Computed values

| Crystal | Space group | Theory | Result | observed |
|---|---|---|---|---|
| Ta3SiN | Cmcm | r²SCAN | mass density 14.01 g/cm^3; E_hull (compound itself excluded from the hull) 84 meV/atom; cohesive energy (E_coh) 7.46 eV/atom; total density of states (TDOS) at EF 0.33 per eV per atom | - |
| rock-salt ZrN | Fm-3m | r²SCAN | mass density 7.25 g/cm^3; E_hull (compound itself excluded from the hull) 16 meV/atom; cohesive energy (E_coh) 7.18 eV/atom; total density of states (TDOS) at EF 0.32 per eV per atom | density 7.09 g/cm³ (cubic, 298 K), cohesive energy 7.25 eV per atom (NaCl type) |
| CuGe₂As₃ | No. 9 | r2SCAN+rVV10 | mass density 5.53 g/cm^3; E_hull (compound itself excluded from the hull) -8 meV/atom; cohesive energy (E_coh) 3.63 eV/atom; total density of states (TDOS) at EF 0.03 per eV per atom | - |
| Ir₂Zr₂Ca | No. 139 | r²SCAN | mass density 8.99 g/cm^3; E_hull (compound itself excluded from the hull) 2 meV/atom; cohesive energy (E_coh) 6.32 eV/atom; total density of states (TDOS) at EF 0.70 per eV per atom | - |
| FeNi₃Se₄ | No. 215 | r²SCAN | mass density 5.86 g/cm^3; E_hull (compound itself excluded from the hull) 37 meV/atom; cohesive energy (E_coh) 3.92 eV/atom; total density of states (TDOS) at EF 0.53 per eV per atom | - |
| zircon-type CrCaO₄ | - | r2SCAN+rVV10 | mass density 3.22 g/cm^3; E_hull (compound itself excluded from the hull) -167 meV/atom; cohesive energy (E_coh) 5.46 eV/atom | density 3.22 g/cm³ (293 K) |
| Hf₃Si₂ | No. 127 | r²SCAN | mass density 10.96 g/cm^3; E_hull (compound itself excluded from the hull) -21 meV/atom; cohesive energy (E_coh) 6.53 eV/atom; total density of states (TDOS) at EF 0.64 per eV per atom | density 10.92 g/cm³ (U3Si2 type) |
| InZnTi₆ | No. 200 | r²SCAN | mass density 5.69 g/cm^3; E_hull (compound itself excluded from the hull) 28 meV/atom; cohesive energy (E_coh) 4.14 eV/atom; total density of states (TDOS) at EF 0.55 per eV per atom | - |
| Ti₂EuSb₂O | No. 123 | r²SCAN | mass density 6.51 g/cm^3; E_hull (compound itself excluded from the hull) 12 meV/atom; cohesive energy (E_coh) 4.75 eV/atom; total density of states (TDOS) at EF 0.52 per eV per atom | - |
| L12 Al₃Hf | - | r²SCAN | mass density 6.43 g/cm^3; E_hull (compound itself excluded from the hull) 30 meV/atom; cohesive energy (E_coh) 4.69 eV/atom; total density of states (TDOS) at EF 0.41 per eV per atom | Al3Hf (I4/mmm): density 6.31 g/cm³ (X-ray) |
| Al₆MoTi | No. 123 | r²SCAN | mass density 4.19 g/cm^3; E_hull (compound itself excluded from the hull) -1 meV/atom; cohesive energy (E_coh) 4.38 eV/atom; total density of states (TDOS) at EF 0.22 per eV per atom | - |
| Ni₅SrP₂ | No. 71 | r²SCAN | mass density 6.77 g/cm^3; E_hull (compound itself excluded from the hull) 44 meV/atom; cohesive energy (E_coh) 4.55 eV/atom; total density of states (TDOS) at EF 0.67 per eV per atom | - |
| ZnIrZr₂ | No. 11 | r²SCAN | mass density 9.75 g/cm^3; E_hull (compound itself excluded from the hull) -15 meV/atom; cohesive energy (E_coh) 5.69 eV/atom; total density of states (TDOS) at EF 0.44 per eV per atom | - |
| CaWO4 | I41/a | r²SCAN | mass density 6.13 g/cm^3; E_hull (compound itself excluded from the hull) -135 meV/atom; cohesive energy (E_coh) 6.44 eV/atom | density 6.062 g/cm³ (293 K) |
| Sn₂MgY | No. 121 | r²SCAN | mass density 5.82 g/cm^3; E_hull (compound itself excluded from the hull) -7 meV/atom; cohesive energy (E_coh) 3.65 eV/atom; total density of states (TDOS) at EF 0.19 per eV per atom | - |
| YTe₂ | No. 129 | r2SCAN+rVV10 | mass density 6.59 g/cm^3; E_hull (compound itself excluded from the hull) 40 meV/atom; cohesive energy (E_coh) 4.49 eV/atom; total density of states (TDOS) at EF 0.16 per eV per atom | - |
| AgIr₅La₈ | No. 82 | r²SCAN | mass density 9.67 g/cm^3; E_hull (compound itself excluded from the hull) 9 meV/atom; cohesive energy (E_coh) 5.69 eV/atom; total density of states (TDOS) at EF 0.27 per eV per atom | - |
| Ga₂Hf₅C₃ | No. 166 | r²SCAN | mass density 11.45 g/cm^3; E_hull (compound itself excluded from the hull) 9 meV/atom; cohesive energy (E_coh) 6.94 eV/atom; total density of states (TDOS) at EF 0.23 per eV per atom | - |
| AlNiLu | No. 189 | r²SCAN | mass density 8.49 g/cm^3; E_hull (compound itself excluded from the hull) 11 meV/atom; cohesive energy (E_coh) 4.82 eV/atom; total density of states (TDOS) at EF 0.66 per eV per atom | - |
| CoTe | No. 194 | r²SCAN | mass density 8.31 g/cm^3; E_hull (compound itself excluded from the hull) 84 meV/atom; cohesive energy (E_coh) 3.53 eV/atom; total density of states (TDOS) at EF 0.31 per eV per atom | density 8.77 g/cm³ (B8) |
| Zn₃SeS₂ | No. 9 | r²SCAN | mass density 4.56 g/cm^3; E_hull (compound itself excluded from the hull) 6 meV/atom; cohesive energy (E_coh) 3.06 eV/atom | - |
| ScCuBa₂O₄ | No. 123 | r²SCAN | mass density 5.47 g/cm^3; E_hull (compound itself excluded from the hull) -41 meV/atom; cohesive energy (E_coh) 5.72 eV/atom | - |
| CdZn4S5 | P3m1 | r²SCAN | mass density 4.29 g/cm^3; E_hull (compound itself excluded from the hull) 23 meV/atom; cohesive energy (E_coh) 3.08 eV/atom | - |
| wurtzite InSb | - | r²SCAN | mass density 5.58 g/cm^3; E_hull (compound itself excluded from the hull) 10 meV/atom; cohesive energy (E_coh) 2.71 eV/atom | InSb (F-43m): cohesive energy 523 kJ/mol (enthalpy of atomization); InSb (cubic, F-43m): density 5.78 g/cm³ |
| CoGe₂ | No. 64 | r²SCAN | mass density 8.00 g/cm^3; E_hull (compound itself excluded from the hull) 60 meV/atom; cohesive energy (E_coh) 4.17 eV/atom; total density of states (TDOS) at EF 0.33 per eV per atom | CoGe2 (face-centered orthorhombic): density 7.5 g/cm³ |
| Al₂Ta | No. 62 | r²SCAN | mass density 8.13 g/cm^3; E_hull (compound itself excluded from the hull) 40 meV/atom; cohesive energy (E_coh) 5.36 eV/atom; total density of states (TDOS) at EF 0.42 per eV per atom | - |
| CuMnZr₄ | No. 124 | r²SCAN | mass density 6.87 g/cm^3; E_hull (compound itself excluded from the hull) 53 meV/atom; cohesive energy (E_coh) 5.03 eV/atom; total density of states (TDOS) at EF 1.18 per eV per atom | - |
| cubic NbBaO₃ | - | PBEsol | mass density 6.84 g/cm^3; E_hull (compound itself excluded from the hull) -22 meV/atom; total density of states (TDOS) at EF 0.24 per eV per atom | - |
| SnBeAsP | No. 9 | r²SCAN | mass density 4.61 g/cm^3; E_hull (compound itself excluded from the hull) 5 meV/atom; cohesive energy (E_coh) 3.60 eV/atom | - |
| Ge4Te3Se | P2/c | r2SCAN+rVV10 | mass density 6.04 g/cm^3; E_hull (compound itself excluded from the hull) 60 meV/atom; cohesive energy (E_coh) 3.36 eV/atom | - |
| Ni₂As | No. 36 | r²SCAN | mass density 8.72 g/cm^3; E_hull (compound itself excluded from the hull) 10 meV/atom; cohesive energy (E_coh) 4.30 eV/atom; total density of states (TDOS) at EF 0.34 per eV per atom | - |
| TiMg₄N₄ | No. 2 | r²SCAN | mass density 3.13 g/cm^3; E_hull (compound itself excluded from the hull) 34 meV/atom; cohesive energy (E_coh) 4.58 eV/atom | - |